Calculated properties

Calculations on Al3GaO6 (space group Cm) with MACE-MPA-0+D3(BJ) (machine-learned potential) yield an atomic volume of 10 A^3/atom.